[r²SCAN] InGaZnO4 (amorphous), O atom (bonded to 2 Ga and 1 Zn; 3.46 Å from the defect) at an O vacancy (charge 0; the missing O was bonded to 1 Ga and 2 Zn; nearest metals Zn at 1.6 Å, Ga at 1.7 Å, Zn at 1.8 Å, Zn at 2.7 Å and Zn at 3.3 Å) (remark: such values missed their lab check; a learned potential made the glass): ¹⁷O quadrupole coupling C_Q (eQV_zz/h) = 4.67 MHz, asymmetry parameter of the nuclear quadrupole interaction = 0.64